Simulation summary

IrPd (P4/mmm) | LDA (VWN) (remark: doubtful: it includes the strain energy of another functional's geometry) | mixing enthalpy (reference states: Pd and Ir, both in space group Fm-3m): 168.5 meV/atom